When gaseous Ir(MeCp) (name: (methylcyclopentadienyl)iridium) is calculated with ωB97M-V//ωB97X-D3(BJ), the Ir 6s AO contribution to the excess-electron MO (optimized anion) is 69 %, the Ir 5d AO contribution to the excess-electron MO (optimized anion) is 7 %, the C 2p AO contribution to the excess-electron MO (optimized anion) is 6 %, the residual weight of the relaxed anion's extra-electron orbital after projecting out the occupied free-atom shells is 16 % and the RMS radius of the excess-electron orbital in the relaxed anion is 2.1 Å.